Compound, System, Functional, Remark, Result
N on O's site in a stack of monoclinic HfO2(001) between TaN(001) electrodes, "2.1 Å from the outermost atomic plane of the electrode at interface 1, coordinated by 2 Hf and 1 Ta, 7.5×10¹³ cm⁻²", r²SCAN, one site in one model; includes a wider rearrangement of the stack; not checked against measurements, formation energy at the electrode's Fermi level (against N2 molecules and O2 molecules) 2.41 eV
Si on Hf's site in a stack of amorphous HfO2 between TiN(001) electrodes with 5.2 more O per nm², "3.1 Å from the electrode's outer plane at interface 1, in the amorphous HfO2, at a site bonded to 1 N + 7 O, 8.6×10¹³ per cm²", LAK, one site in one model; the defect moves or rebonds away from this site; not checked against measurements, formation energy at the electrode's Fermi level (against Si and hcp Hf) 2.94 eV
an O vacancy in a stack of amorphous HfO2 between W(110) electrodes with 6.2 more O per nm², "5.6 Å from the electrode's outer plane at interface 2, in the amorphous HfO2, at a site bonded to 4 Hf, 8.8×10¹³ per cm²", r²SCAN, one site in one model; only metastable here; not checked against measurements, formation energy at the electrode's Fermi level (against O2 molecules) 5.99 eV; scavenging energy to move this site's O into the electrode (negative if favourable) (between the electrode's inner atoms) 6.06 eV; energy to move this site's O to the nearer interface (negative if favourable) 1.66 eV
an O vacancy in a stack of monoclinic HfO2(010) between Pt(111) electrodes, "6.3 Å from the electrode's outer plane at interface 2, in the monoclinic HfO2, at a site bonded to 3 Hf, 9.4×10¹³ per cm²", LAK, one site in one model; includes a wider rearrangement of the stack; a lone defect's would differ; includes a false magnetism of the electrode; far spins add noise; not checked against measurements, formation energy at the electrode's Fermi level (against O2 molecules) 4.95 eV; scavenging energy to move this site's O into the electrode (negative if favourable) (between the electrode's inner atoms) 6.21 eV; energy to move this site's O to the nearer interface (negative if favourable) 2.46 eV
interstitial H in a stack of amorphous Al2O3 between W(110) electrodes with 6.2 more O per nm², "8.6 Å from the electrode's outer plane at interface 1, in the amorphous Al2O3, 8.8×10¹³ per cm²", r²SCAN, one site in one model; a lone defect's would differ; only one void was searched; not checked against measurements, formation energy at the electrode's Fermi level (against H2 molecules) -0.68 eV
interstitial O in a stack with an a-Al2O3 dielectric and Ru(0001) top and bottom electrodes, "separation of 1.4 Å from the electrode's top atomic plane facing interface 1, areal concentration 10.5×10¹³ cm⁻²", HSE06, one site in one model; includes a wider rearrangement of the stack; run without spin; not checked against measurements, formation energy at the electrode's Fermi level (against O2 molecules) -3.03 eV
Al_N in TiN(111)/o-Hf0.5Zr0.5O2/TiN(111) (O excess of 5.6 nm⁻²), "at interface 1 in the electrode's terminating plane, bound to 6 Ti, defect density 6.3×10¹³ per cm²", LAK, one site in one model; the defect moves or rebonds away from this site; not checked against measurements, formation energy at the electrode's Fermi level (against fcc Al and N2 molecules) 7.50 eV
O_i defect in a TaN(001)/a-SiO2/TaN(001) capacitor stack with an added O areal density of 4.0 nm⁻², "separation of 2.0 Å from the electrode's top atomic plane facing interface 1, areal concentration 8.0×10¹³ cm⁻²", GGA-PBEsol, one site in one model; includes a wider rearrangement of the stack; not checked against measurements, formation energy at the electrode's Fermi level (against O2 molecules) -3.46 eV
oxygen vacancy in Pt(111)/amorphous Al2O3/Pt(111) capacitor stack, "interface 1, a-Al2O3 side, 5.6 Å from the electrode's surface plane, site bonded to 4 Al, 9.9×10¹³ /cm²", r²SCAN, one site in one model; the defect moves or rebonds away from this site; only metastable here; includes a wider rearrangement of the stack; a lone defect's would differ; not checked against measurements, formation energy at the electrode's Fermi level (against O2 molecules) 2.34 eV; scavenging energy to move this site's O into the electrode (negative if favourable) (between the electrode's inner atoms) 3.22 eV; energy to move this site's O to the nearer interface (negative if favourable) 1.35 eV
F substituting for O in amorphous HfO2 sandwiched between Ru(0001) electrodes, "3.0 Å from the electrode's outer plane at interface 1, in the amorphous HfO2, at a site bonded to 3 Hf + 1 Ru, 10.5×10¹³ per cm²", HSE06, one site in one model; the defect moves or rebonds away from this site; includes another atom's leaving its site; includes a wider rearrangement of the stack; run without spin; not checked against measurements, formation energy at the electrode's Fermi level (against F2 molecules and O2 molecules) -0.79 eV
interstitial O in a heterostructure of monoclinic HfO2(001) between TaC(001) electrodes, "separation of 2.1 Å from the electrode's top atomic plane facing interface 2, areal concentration 7.5×10¹³ cm⁻²", LAK, one site in one model; not checked against measurements, formation energy at the electrode's Fermi level (against O2 molecules) -4.98 eV
Y on Zr's site in a stack of monoclinic ZrO2(010) between TiN(001) electrodes with 5.5 more O per nm², "z = 2.9 Å from the electrode's outer plane, interface 1, 7 O coordination, 9.2×10¹³ cm⁻²", LAK, one site in one model; not checked against measurements, formation energy at the electrode's Fermi level (against hcp Y and hcp Zr) -0.08 eV
N on O's site in a stack of amorphous SiO2 between TiN(001) electrodes with 1.7 more O per nm², "interface 1, a-SiO2 side, 9.7 Å from the electrode's surface plane, site bonded to 2 Si, 8.6×10¹³ /cm²", HSE06, one site in one model; a lone defect's would differ; not checked against measurements, formation energy at the electrode's Fermi level (against N2 molecules and O2 molecules) 4.66 eV
N substituting for O in amorphous Al2O3 sandwiched between Mo(110) electrodes, "1.1 Å from the outermost atomic plane of the electrode at interface 1, coordinated by 1 Al and 3 Mo, 8.9×10¹³ cm⁻²", HSE06, one site in one model; not checked against measurements, formation energy at the electrode's Fermi level (against N2 molecules and O2 molecules) 2.51 eV
H on O's site in a stack of monoclinic HfO2(010) between Mo(110) electrodes with 5.6 more O per nm², "9.8 Å from the electrode's outer plane at interface 1, in the monoclinic HfO2, at a site bonded to 3 Hf, 9.4×10¹³ per cm²", r²SCAN, one site in one model; not checked against measurements, formation energy at the electrode's Fermi level (against H2 molecules and O2 molecules) 5.31 eV
N on O's site in a stack of amorphous Al2O3 between TaN(001) electrodes with 4.8 more O per nm², "2.1 Å from the outermost atomic plane of the electrode at interface 1, coordinated by 2 Al and 1 Ta, 8.0×10¹³ cm⁻²", LAK, one site in one model; not checked against measurements, formation energy at the electrode's Fermi level (against N2 molecules and O2 molecules) 3.18 eV